First-principles data

δ-AuSn [P6_3/mmc], neutral V_Sn, 32-atom cell, Sn-rich | PET-OMat-S (machine-learned potential) | energy of formation 0.99 eV
cadmium metatitanate [Imma], neutral V_Cd, 40-atom cell, from the pure elements | MACE-MPA-0 (machine-learned potential) | energy of formation 3.55 eV
Hf9W4S [P63/mmc], neutral S interstitial, 28-atom cell, from the pure elements | PET-OMAD-S (machine-learned potential) | energy of formation -2.74 eV
Ge3Si [P3m1], neutral Ge vacancy (site 4 of 9), 36-atom cell, Ge-rich | SevenNet-0 (machine-learned potential) | energy of formation 1.35 eV
Hf3Ru3BiAs2 [P3], neutral V_Hf, 27-atom cell, from the pure elements | PET-OMat-S (machine-learned potential) (remark: doubtful) | energy of formation 0.50 eV
δ-Al3Ni2 [P-3m1], neutral V_Al (11-fold site), 30-atom cell, Ni-rich | PBE | energy of formation 1.93 eV
WMoS4, neutral Mo-on-W antisite in a sheet, 36-atom cell, from the pure elements | r²SCAN | energy of formation -0.20 eV
ordered Cd0.5Zn0.5S [P3m1], neutral V_S (next to 1 Cd and 3 Zn), 32-atom cell, from the pure elements | PET-OMat-S (machine-learned potential) | energy of formation 3.15 eV